DFT results

Compound, System, Functional, Remark, "E_seg,min (from a bulk Rh substitutional site, negative if bound) [eV]"
P at the Σ11 (113)[1-10] symmetric tilt grain boundary in fcc Rh, one solute atom per 0.84 nm², DFT (r2SCAN), this method missed its lab check, -0.78